ZrCr2MoN4 (space group P3m1, no. 156) was studied in DFT (LDA) (remark: not the ground state; doubtful: the run may have ended in a false, metastable or unconverged electronic or spin state), where its density of states within about 0.2 eV of the Fermi energy equals 0.692 states/eV per atom, its spin polarization P close to the Fermi level equals 0.21 % and its largest atomic spin magnetic moment equals 1.438 Bohr magnetons.

ordered Ga0.5In0.5Sb (space group P3m1, no. 156) (ε_biax = +2% in the (0001) plane) was studied in PBE+D3, where its density of states within about 0.2 eV of the Fermi energy equals 0.035 states/eV per atom.

Within DFT (PBE), Ag3Ni3In2Sb2 (space group Pmm2, no. 25) is found to have a density of states within about 0.2 eV of the Fermi energy of 0.394 states/eV per atom.

Within DFT (LDA), MoVS2Se2 (space group P-6m2) is found to have a density of states within about 0.2 eV of the Fermi energy of 0.565 states/eV per atom, a largest atomic spin magnetic moment of 0.001 Bohr magnetons and a spin polarization P close to the Fermi level of -30.22 %.

Within WC, ordered GaSb0.75P0.25 (space group P-43m, no. 215) (remark: doubtful) is found to have a density of states within about 0.2 eV of the Fermi energy of 0.015 states/eV per atom.

Within SCAN, Fe4CoNi2 (space group R-3m, no. 166) is found to have a density of states within about 0.2 eV of the Fermi energy of 0.816 states/eV per atom, a spin polarization P close to the Fermi level of -65.97 % and a largest atomic spin magnetic moment of 3.005 Bohr magnetons.

Within DFT (PBE), CsBaSb4 (space group Pm) (+1% biaxial strain in the (100) plane) is found to have a density of states within about 0.2 eV of the Fermi energy of 0.313 states/eV per atom, an E_strain of 0.872 meV atom⁻¹ and an average in-plane stress (tensile positive) of 0.324 GPa.

Within DFT (PBE), a sheet of La2CNIBr is found to have a density of states within about 0.2 eV of the Fermi energy of 0.227 states/eV per atom.

SnBi (space group Pm-3m, no. 221) was studied in DFT (PBEsol) (remark: doubtful), where its density of states within about 0.2 eV of the Fermi energy equals 0.609 states/eV per atom.

HfFeCo3Ni3 (space group P4mm) was studied in DFT (PBE), where its density of states within about 0.2 eV of the Fermi energy equals 0.792 states/eV per atom, its spin polarization P close to the Fermi level equals -61.48 % and its largest atomic spin magnetic moment equals 2.840 Bohr magnetons.

ordered Si0.5Sn0.5 (space group Cm, no. 8) (+2% biaxial strain in (010), no Poisson relaxation) was studied in DFT (PBEsol), where its density of states within about 0.2 eV of the Fermi energy equals 0.068 states/eV per atom, its E_strain equals 8.825 meV atom⁻¹ and its average in-plane stress (tensile positive) equals 2.669 GPa.

Within DFT (r2SCAN), TiWRu2 (space group P4/mmm, no. 123) is found to have a density of states within about 0.2 eV of the Fermi energy of 0.669 states/eV per atom and a mean magnitude of the group velocity on the Fermi surface of 4.653 10⁵ m/s.

Within LAK, ReRu (space group P-3m1, no. 164) is found to have a density of states within about 0.2 eV of the Fermi energy of 0.735 states/eV per atom and a mean magnitude of the group velocity on the Fermi surface of 5.719 10⁵ m/s.

Al2Cu (space group P-3m1, no. 164) (uniaxial strain ∥ [1-100]: +1.5%, transverse dimensions constant) was studied in DFT (PBEsol), where its density of states within about 0.2 eV of the Fermi energy equals 0.244 states/eV per atom, its mean magnitude of the group velocity on the Fermi surface equals 10.03 10⁵ m/s, its E_strain equals 1.298 meV atom⁻¹ and its tension-positive uniaxial stress equals 2.199 GPa.

cubic perovskite BaMoO3 (space group Pm-3m) (-2% biaxial strain in the (110) plane) was studied in rev-vdW-DF2 (remark: doubtful: the k-mesh, or the interpolation on it, may be too coarse), where its density of states within about 0.2 eV of the Fermi energy equals 0.381 states/eV per atom.

Within PW91, BaCoPtAs2 (space group I-4m2, no. 119) (constrained to the BaCoNiAs2 lattice) is found to have a density of states within about 0.2 eV of the Fermi energy of 0.681 states/eV per atom and a spin polarization P close to the Fermi level of 12.38 %.

ZrRuGe2Si2 (space group C2, no. 5) was studied in DFT (r2SCAN) (remark: doubtful), where its density of states within about 0.2 eV of the Fermi energy equals 0.198 states/eV per atom.

CdPbSe2 (space group P4mm, no. 99) was studied in DFT (PBEsol), where its density of states within about 0.2 eV of the Fermi energy equals 0.162 states/eV per atom and its mean magnitude of the group velocity on the Fermi surface equals 5.891 10⁵ m/s.

Within DFT (LDA), TaMoN2 (space group P-6m2) is found to have a density of states within about 0.2 eV of the Fermi energy of 0.375 states/eV per atom.

Within PW91, a sheet of VSnSe4 (+1.5% biaxial strain in its plane) is found to have a density of states within about 0.2 eV of the Fermi energy of 0.544 states/eV per atom, a spin polarization P close to the Fermi level of 64.87 %, a largest atomic spin magnetic moment of 1.255 Bohr magnetons, an E_strain of 4.288 meV atom⁻¹ and an avg. in-plane σ2D (tension > 0) of 1.045 N/m.

rocksalt LaSb was studied in DFT (LDA), where its density of states within about 0.2 eV of the Fermi energy equals 0.148 states/eV per atom.

Within BLYP, RuRhNiAl3 (space group P4mm, no. 99) is found to have a density of states within about 0.2 eV of the Fermi energy of 0.271 states/eV per atom.

RuNiSi4 (space group P4/mmm, no. 123) was studied in DFT (PBE), where its density of states within about 0.2 eV of the Fermi energy equals 0.359 states/eV per atom.

Within DFT (PBE), Ti4C3 (space group R3m) is found to have a density of states within about 0.2 eV of the Fermi energy of 0.412 states/eV per atom.